First-principles data

marshite (CuI), (110) surface plane, 10.6 Å thick | PBEsol | mean distance to the nearest neighbour: 2.541 Å | distance between the film's outermost nuclei: 8.773 Å | shortest distance between two atoms: 2.516 Å
ordered Co2As0.25P0.75 in No. 6 | PBEsol (remark: doubtful) | energy of formation: -0.52 eV per atom
InBiF4 in No. 4 | mBJ | hole mass (harmonic mean over directions): 2.056 m_e
Au3NbSeS3 in No. 160 | PET-OMAD-S (machine-learned potential) | shear modulus (Hill average): 22.22 GPa | Young's modulus (Hill average): 56.30 GPa | highest zone-centre vibration of the computed cell: 378.0 cm⁻¹
ScGaAlInO6 in No. 146 | SevenNet-l3i5 (machine-learned potential) | energy of formation: -2.44 eV per atom
CdZn5TeS2Se3 in No. 8 | PET-OMAD-S (machine-learned potential) | transverse speed of sound in a polycrystal: 2.223 km/s | elastic Debye temperature: 260.2 K
CoS2 in No. 205, Cl-on-S substitution (ClS), 1/16 substitution | PBEsol | substitution energy: 0.71 eV
β-Y2Si2O7 in C2/m | HSE06@PBE | calculated band gap: 6.57 eV
alpha-quartz GeO2 | PBEsol | lattice constant a: 4.986 Å | lattice constant c: 5.691 Å [experimental value: a = 4.984, c = 5.648 Å (α-quartz type)]
TiNbB2(010) slab in No. 38, 4.9 Å thick | LDA | work function: 3.77 eV
Pd in Fm-3m, Ag substituting for Pd, 1 in 27 | SCAN (remark: doubtful) | density of states within about 0.4 eV of the Fermi level: 1.448 states/eV per atom
BiSbSeTe2 in No. 160 | HSE06 | calculated widest gap near the Fermi level: 0.413 eV | calculated gap between filled and empty levels: 0.413 eV